Simulation summary

We ran MACE-MPA-0 (machine-learned potential) on rhombohedral CdGeO₃ (R3̄c) and found that its enthalpy of formation is -1.5 eV atom⁻¹. We ran r2SCAN meta-GGA on monoclinic Sr₄PbTe₃Se₂ (Cm) and found that its mass per unit volume is 5.277 g/cc, its average nearest-neighbor distance is 3.181 Å, its lattice parameter a is 14.55 Å, its lattice constant b is 6.515 Å, its c-axis lattice parameter is 10.30 Å and its conventional unit cell angle β is 134.9 deg. We ran PET-MAD-S 1.6 (machine-learned potential) on tetragonal Hf₂Ir (I4/mcm) and found that its V/N is 20 Å³/atom. We ran rVV10 on Sr3Bi2Se4Te2 (R-3m) and found that its calculated Eg (direct) is 0.652 eV.